a shorted capacitor of polar (Pca21) ZrO2 (111) between Ru(0001) electrodes, 6 cation planes thick, hcp Ru strained to fit the film, abrupt single-domain model, polarization counted from cubic fluorite, with 1/2 O removed for each outermost cation at its top interface, polarized toward the top interface | TASK on r²SCAN+rVV10 geometries (remark: not checked against measurements) | electron barrier shift ΔΦ_e at the upper interface (nonstoichiometric minus stoichiometric): -0.47 eV